r²SCAN gives claudetite II (As2O3) (P21/c) a formation energy of -1.3 eV atom⁻¹. In the lab, it shows a formation enthalpy of -313 kcal/mol for As4O6 (monoclinic, 298 K).